Calculated properties

* H/Si(111) (1 ML, on-top sites), ordered monolayer of the alkene C20H40 (Si-H* + R-CH=CH2 → Si-CH2CH2R*, R = octadecyl): BEEF-vdW on rev-vdW-DF2 geometries (remark: not checked against measurements; a small difference, which magnifies errors) differential reaction energy per molecule from 3.13 to 3.91 molecules/nm² (negative = favorable) -1.3 eV, differential reaction energy per molecule from 3.91 to 5.21 molecules/nm² (negative = favorable) 4.3 eV
* clean copper (111) surface, ordered monolayer of the thiol C10H5F17S (R-SH → RS* + ½ H2, R = 1H,1H,2H,2H-perfluorodecyl): optB88-vdW on rev-vdW-DF2 geometries (remark: not checked against measurements; without the metal adatoms that real thiolates bind; a small difference, which magnifies errors) differential reaction energy per molecule from 2.60 to 3.04 molecules/nm² (negative = favorable) -4.6 eV, differential reaction energy per molecule from 3.04 to 3.64 molecules/nm² (negative = favorable) -1.9 eV
* clean monoclinic HfO₂(-111), ordered monolayer of the thiol C12H23F3S (R-SH → RS* + H*, R = 12,12,12-trifluorododecyl, H* on a surface anion): optB88-vdW on rev-vdW-DF2 geometries (remark: not checked against measurements; a small difference, which magnifies errors; at one density or more, protons moved, so the layer isn't quite the equation's product) differential reaction energy per molecule from 2.29 to 4.58 molecules/nm² (negative = favorable) -1.8 eV
* bare Ru(0001), inhibitor layer of 2,2,6,6-tetramethyl-3,5-heptanedione (enol) (bound by Hthd → C11H19O2* + ½ H2), 1.57 nm² cell: rev-vdW-DF2//r2SCAN+rVV10 (remark: r2SCAN+rVV10 missed its lab check on layers' densities and losses) ΔE per molecule added, θ = 0 → 0.6 nm⁻² -1.93 eV, ΔE per molecule added, θ = 0.6 → 1.3 nm⁻² -1.55 eV, ΔE per molecule added, θ = 1.3 → 1.9 nm⁻² 0.03 eV, ΔE per molecule added, θ = 1.9 → 2.5 nm⁻² 1.88 eV